## host Si-O bond close to the interface of an amorphous HfO₂ film on amorphous SiO₂, 1.3 Å into the amorphous SiO2 from interface 1, total charge 0, reaction: among the atoms of Si-O + HCl, a step that breaks Cl-H and forms O-H and Si-Cl
HSE06 results
remark: one path at one site in one model; not checked against measurements
IS energy referenced to the separated reactants, neutral site and gas-phase HCl: 0.77 eV
final-state energy relative to the isolated neutral site and gas-phase HCl: 3.23 eV